Within PBE, the (111) surface plane of W (4.6 Å thick film) is found to have an average nearest-neighbor distance of 2.502 angstrom, a film thickness (nucleus to nucleus) of 3.163 angstrom and a minimum interatomic distance of 2.443 angstrom.
NbCo3 (P4/mmm) (-2% biaxial strain in the (001) plane) was studied in PBE, where its unit-cell parameter a equals 3.557 angstrom and its lattice constant c equals 3.700 angstrom.